Simulation summary

Within r²SCAN+rVV10, zinc-doped wurtzite BeO (4.17% of cation sites) (zero pressure, one Be46Zn2O48 SQS, single-domain state) (remark: not checked against measurements) is found to have a piezoelectric charge coefficient (d33) of 0.9 pm/V, a piezoelectric charge coefficient (d31) of -0.5 pm/V, a piezoelectric charge coefficient (d15) of -0.6 pm/V and a thin-film piezoelectric coefficient d33,f along c, substrate-clamped of 0.71 pm/V.
Within r²SCAN+rVV10, polar o-ZrO2 co-doped with cation-site Nb (6.25%) and anion-site N (3.12%) (fully relaxed (zero stress), one Zr30Nb2O62N2 SQS realization, single ferroelectric domain, Voigt axes 1 ∥ long lattice vector and 3 ∥ P counted from fluorite) (remark: not checked against measurements) is found to have a piezoelectric charge coefficient (d33) of -2.2 pm/V, a piezoelectric charge coefficient (d31) of -3.8 pm/V, a piezoelectric charge coefficient (d32) of -3.5 pm/V, a piezoelectric charge coefficient (d15) of -4.0 pm/V, a piezoelectric charge coefficient (d24) of 9.5 pm/V and a thin-film piezoelectric coefficient d33,f along c, substrate-clamped of -4.44 pm/V.
HfO2 in the polar orthorhombic Pca2_1 structure doped with Si at 6.25% of cation sites and containing uncompensated O vacancies at 3.12% of O sites (fully relaxed (zero stress), one Hf30Si2O62 SQS realization, single ferroelectric domain, Voigt axes 1 ∥ long lattice vector and 3 ∥ P counted from fluorite) was studied in DFT (PBEsol) (remark: not checked against measurements), where its piezoelectric charge coefficient (d33) equals -3.5 pm/V, its piezoelectric charge coefficient (d31) equals -2.1 pm/V, its piezoelectric charge coefficient (d32) equals -0.4 pm/V, its piezoelectric charge coefficient (d15) equals -2.4 pm/V, its piezoelectric charge coefficient (d24) equals 10.0 pm/V and its thin-film piezoelectric coefficient d33,f along c, substrate-clamped equals -4.33 pm/V.
dysprosium-doped wurtzite AlN (33.3% of cation sites) (zero pressure, one Al32Dy16N48 SQS, single-domain state) was studied in DFT-LDA (remark: the same calculation in r2SCAN+rVV10 missed its lab check), where its piezoelectric charge coefficient (d33) equals 18.7 pm/V, its piezoelectric charge coefficient (d31) equals -8.1 pm/V, its piezoelectric charge coefficient (d15) equals -5.8 pm/V and its thin-film piezoelectric coefficient d33,f along c, substrate-clamped equals 9.50 pm/V.
Within DFT-LDA, wurtzite AlN co-doped with Li (2.08% of cation sites) and Hf (4.17% of cation sites) (zero pressure, one Al45Hf2LiN48 SQS, single-domain state) (remark: the same calculation in r2SCAN+rVV10 missed its lab check) is found to have a piezoelectric charge coefficient (d33) of 8.1 pm/V, a piezoelectric charge coefficient (d31) of -3.2 pm/V, a piezoelectric charge coefficient (d15) of -3.2 pm/V and a thin-film piezoelectric coefficient d33,f along c, substrate-clamped of 5.77 pm/V.
Within HSE06 hybrid DFT, ZrO2 (polar orthorhombic Pca2₁) doped with Y on 12.5% of the cation sublattice and charge-balanced by vacancies on 3.12% of O sites (fully relaxed (zero stress), one Zr28Y4O62 SQS realization, single ferroelectric domain, Voigt axes 1 ∥ long lattice vector and 3 ∥ P counted from fluorite) (remark: not checked against measurements; a more distorted form of the stress-free polar phase is lower) is found to have a piezoelectric charge coefficient (d33) of -0.8 pm/V, a piezoelectric charge coefficient (d31) of -0.9 pm/V, a piezoelectric charge coefficient (d32) of -2.4 pm/V, a piezoelectric charge coefficient (d15) of -0.7 pm/V, a piezoelectric charge coefficient (d24) of 9.4 pm/V and a thin-film piezoelectric coefficient d33,f along c, substrate-clamped of -1.89 pm/V.
polar orthorhombic (Pca21) Hf0.5Zr0.5O2 with Sb on 6.25% of the cation sites and compensating vacancies on 1.56% of the O sites (stress-free, one quasi-random Hf15Zr15Sb2O63 cell, single domain, axis 1 the long one and 3 along the polarization as counted from fluorite) was studied in DFT (PBEsol) (remark: not checked against measurements), where its piezoelectric charge coefficient (d33) equals -2.0 pm/V, its piezoelectric charge coefficient (d31) equals -2.7 pm/V, its piezoelectric charge coefficient (d32) equals -2.5 pm/V, its piezoelectric charge coefficient (d15) equals -3.4 pm/V, its piezoelectric charge coefficient (d24) equals 8.4 pm/V and its thin-film piezoelectric coefficient d33,f along c, substrate-clamped equals -3.65 pm/V.
ZrO2 (polar orthorhombic Pca2₁) doped with Sr on 6.25% of the cation sublattice and charge-balanced by vacancies on 3.12% of O sites (fully relaxed (zero stress), one Zr30Sr2O62 SQS realization, single ferroelectric domain, Voigt axes 1 ∥ long lattice vector and 3 ∥ P counted from fluorite) was studied in DFT-LDA (remark: not checked against measurements), where its piezoelectric charge coefficient (d33) equals -3.9 pm/V, its piezoelectric charge coefficient (d31) equals 1.5 pm/V, its piezoelectric charge coefficient (d32) equals -5.0 pm/V, its piezoelectric charge coefficient (d15) equals -1.9 pm/V, its piezoelectric charge coefficient (d24) equals 7.8 pm/V and its thin-film piezoelectric coefficient d33,f along c, substrate-clamped equals -5.04 pm/V.
Within r²SCAN+rVV10, wurtzite ZnO co-doped with Li (25% of cation sites) and Al (25% of cation sites) (zero pressure, one Zn24Li12Al12O48 SQS, single-domain state) (remark: this method missed its lab check) is found to have a piezoelectric charge coefficient (d33) of 12.9 pm/V, a piezoelectric charge coefficient (d31) of -6.0 pm/V, a piezoelectric charge coefficient (d15) of -11.9 pm/V and a thin-film piezoelectric coefficient d33,f along c, substrate-clamped of 7.47 pm/V.
Within r²SCAN+rVV10, w-GaN with Mg at 18.8% of the metal sites and charge-balancing vacancies at 6.25% of the N sites (zero pressure, one Ga39Mg9N45 SQS, single-domain state) (remark: this method missed its lab check) is found to have a piezoelectric charge coefficient (d33) of 4.4 pm/V, a piezoelectric charge coefficient (d31) of -2.1 pm/V, a piezoelectric charge coefficient (d15) of -4.4 pm/V and a thin-film piezoelectric coefficient d33,f along c, substrate-clamped of 3.19 pm/V.
Within DFT-LDA, substoichiometric polar Pca2_1 HfO2 with uncompensated oxygen vacancies occupying 4.69% of the O sublattice (fully relaxed (zero stress), Hf32O61 supercell, single ferroelectric domain, Voigt axes 1 ∥ long lattice vector and 3 ∥ P counted from fluorite) (remark: not checked against measurements) is found to have a piezoelectric charge coefficient (d33) of -4.9 pm/V, a piezoelectric charge coefficient (d31) of -0.5 pm/V, a piezoelectric charge coefficient (d32) of -1.7 pm/V, a piezoelectric charge coefficient (d15) of -0.9 pm/V, a piezoelectric charge coefficient (d24) of 7.8 pm/V and a thin-film piezoelectric coefficient d33,f along c, substrate-clamped of -5.72 pm/V.
Within DFT-LDA, layer-ordered wurtzite GaN with Sc on 25% of cation sites, filling one basal plane after the next adjacent one (Ga36Sc12N48 supercell, cell relaxed to zero stress, no domain walls) (remark: the same calculation in r2SCAN+rVV10 missed its lab check) is found to have a piezoelectric charge coefficient (d33) of 3.9 pm/V, a piezoelectric charge coefficient (d31) of -1.8 pm/V, a piezoelectric charge coefficient (d15) of -8.2 pm/V and a thin-film piezoelectric coefficient d33,f along c, substrate-clamped of 2.62 pm/V.